DFT results

## diamond cubic Si (Fd-3m), Al-N pair (Al_Si–N_Si), charge -1, spin 1/2, about Cs symmetry, nucleus: Si with 4 Si at 2.33 to 2.35 Å, 2.33 Å from the atom with the most spin
HSE results
remark: the isotropic part lacks core polarization
isotropic HFCC of ²⁹Si: 10.5 MHz
A_dip(²⁹Si) (A∥ = A_iso + 2A_dip): -0.99 MHz